Simulation summary

PBEsol gives the band of the bend of OH bonded to Si (mixed with the Si-O stretch of OH bonded to Si; the lower in wavenumber of 2 such; 3 modes per cell) at the reacting site before the step O-H* + SiH3(NiPr2) → O-SiH3* + HNiPr2 on α-cristobalite SiO2(101) with 4.9 single silanols per nm² (1.6 nm² cell) (remark: not checked against measurements) an out-of-plane IR intensity per cell of 180 km/mol.